DFT results

With r2SCAN meta-GGA, we obtain for NbLaO$_{4}$ (No. 13) a compression modulus of 144 GPa. Experimentally, NbLaO4 (C2/c) has a bulk modulus of 111 GPa.
Calculations on Co$_{2}$NdMgP$_{2}$ (No. 164) with BEEF-vdW yield a heat of formation of -0.7 eV atom⁻¹.
With optB88-vdW, we obtain for ordered Sc$_{0.5}$Al$_{0.5}$N (No. 166) ([11-20] axis strained uniaxially by -0.8%) an energy relative to the unstrained structure of 0.829 meV per atom and an applied uniaxial stress (σ > 0 for tension) of -3.175 GPa.
Calculations on ScInAl2N4 (C2/m) with DD-PBE0 yield a calculated bandgap energy of 3.0 eV.
With GGA-PBEsol, we obtain for MoW$_{4}$Ta$_{3}$ (No. 25) a compression modulus of 266 GPa.
Calculations on Al$_{2}$Co$_{2}$Si (No. 164) ([0001] axis strained uniaxially by -2%) with PBEsol+DMFT yield a largest screened d-shell local moment in the paramagnetic phase of 0.108 μ_B, a max. instantaneous d moment of 1.309 μ_B and a quasiparticle mass renormalisation of 1.263.
Calculations on RhPt$_{2}$Fe (No. 119) (4 GPa) with r2SCAN meta-GGA yield a magnetic moment of 1.1 μB/atom.
With HSE06 hybrid DFT, we obtain for AlAu$_{3}$ (No. 123) (remark: doubtful) an average v$_{F}$ of 12.46 10⁵ m/s.
With GGA-PBEsol, we obtain for InTe (Fm-3m) (+4.5% shear strain between [001] and [110]) a density of states within about 0.2 eV of the Fermi energy of 0.463 states/eV per atom, an average v$_{F}$ of 9.987 10⁵ m/s, an energy relative to the unstrained structure of 2.733 meV per atom and a shear stress of 0.657 GPa.
Calculations on Ru$_{2}$MoHf$_{3}$ (No. 123) with MACE-MPA-0 (machine-learned potential) yield a mean atomic volume of 18 Å3/atom.
Calculations on CoPt8 (I4/mmm) with HISS (remark: doubtful) yield a mean atomic volume of 15 Å3/atom.
Calculations on HfNbRh6 (P4/mmm) with GGA-PBEsol yield a heat of formation of -0.7 eV atom⁻¹.
Calculations on V$_{2}$TaS$_{6}$ (No. 148) with PBEsol+DMFT yield a calculated bandgap energy of 0.0 eV.
Calculations on WFePb$_{2}$O$_{6}$ (No. 225) with HSE12 yield a maximum spin magnetic moment on a single atom of 4.045 μ_B.
With HSEsol, we obtain for AlIrRuHf (No. 216) ([111] axis strained uniaxially by -1%) a calculated bandgap energy of 0.5 eV.
With HSE06 hybrid DFT, we obtain for Zn$_{2}$SrO$_{3}$ (No. 71) a calculated min. direct gap of 3.671 eV.
With N12-SX, we obtain for PtMgLiSb (No. 216) a calculated bandgap energy of 0.0 eV.
Calculations on AlGaLi$_{2}$O$_{4}$ (No. 82) with r2SCAN meta-GGA yield a ρ of 3.487 g/cc, an average nearest-neighbour interatomic distance of 1.831 Å, a lattice constant a of 4.420 Å, a c of 8.513 Å and a mean bond length between the Li site and its 4 nearest neighbours of 1.976 Å.
With HISS, we obtain for MgZrZn (P4/nmm) a mean atomic volume of 20 Å3/atom.
Calculations on rock salt MgSe with MACE-MPA-0 (machine-learned potential) yield an energy difference ΔE with respect to the wurtzite phase of 19.65 meV per atom.
With r2SCAN meta-GGA, we obtain for PtS (P42/m) (-4.5% uniaxial strain along [110]) an energy relative to the unstrained structure of 17.51 meV per atom and an applied uniaxial stress (σ > 0 for tension) of -7.096 GPa.
Calculations on B5N4Sb (I-4m2) with r2SCAN meta-GGA yield a density of states within about 0.2 eV of the Fermi energy of 0.118 states/eV per atom.
Calculations on LuY$_{2}$AlO$_{6}$ (No. 156) with SCAN+rVV10 yield a m$_{e}$* of 0.50 m₀.
Calculations on beta-Y2Si2O7 (C2/m) (-1% biaxial strain in the (001) plane) with GGA-PBEsol yield an energy relative to the unstrained structure of 1.681 meV per atom and an average in-plane stress (tensile positive) of -2.093 GPa.
Calculations on WSTe (P-3m1) with r2SCAN+rVV10 yield a mean atomic volume of 22 Å3/atom.
With MACE-MPA-0 (machine-learned potential), we obtain for Hf$_{4}$AsGeN$_{2}$ (No. 187) a Voigt–Reuss–Hill shear modulus of 64.73 GPa, an E$_{Hill}$ of 170.6 GPa, an elastic tensor component C$_{11}$ of 206.9 GPa, an elastic tensor component C$_{12}$ of 112.0 GPa, an elastic tensor component C$_{13}$ of 130.5 GPa and an elastic tensor component C$_{33}$ of 258.8 GPa.
With PET-OMat-S (machine-learned potential), we obtain for In$_{2}$LiPd (No. 225) a mean atomic volume of 18 Å3/atom.
Calculations on Zr2SnPtSe8 (P3m1) (+1% biaxial strain in the (0001) plane) with r2SCAN+D3(BJ) yield a lattice constant a of 3.812 Å, a c of 23.74 Å, a ρ of 6.271 g/cc, an average nearest-neighbour interatomic distance of 2.657 Å, a shortest Se–neighbor distance in the first coordination shell of 2.532 Å and a longest Se bond length in the first coordination shell of 2.710 Å.
With r2SCAN+SOC, we obtain for Al$_{5}$CuRh$_{4}$ (No. 187) a heat of formation of -0.7 eV atom⁻¹.
Calculations on ScSbCo$_{2}$O$_{6}$ (No. 146) with PBEsol+DMFT (remark: not the ground state) yield a largest screened d-shell local moment in the paramagnetic phase of 2.880 μ_B and a max. instantaneous d moment of 2.904 μ_B.
With DFT-LDA, we obtain for TaP (I41md) (+0.8% biaxial strain in the (001) plane) a lowest zone-centre optic mode frequency (negative when imaginary) of 144.2 cm-1.
With r2SCAN meta-GGA, we obtain for MgCaK$_{2}$P$_{2}$ (No. 115) a lowest zone-centre optic mode frequency (negative when imaginary) of 83.82 cm-1, a lattice thermal conductivity at room temperature, averaged over x, y and z of 2.005 W/(m·K), a κ$_{lat}$ ⊥ c at room temperature of 2.255 W/(m·K), a κ$_{L}$,c(300 K) of 1.505 W/(m·K) and an average κ$_{L}$ at room temperature (isotopically pure) of 2.017 W/(m·K).